DFT results

* GB diffusion of As in the Σ5 (310)[001] symmetric tilt GB of fcc Rh: RPBE (remark: the same calculation in r2SCAN missed its lab check; may depend on the cell's width) migration barrier of the As interstitial or interstitialcy (along [001]) 1.19 eV, migration barrier of the As interstitial or interstitialcy (along [1-30]) 1.57 eV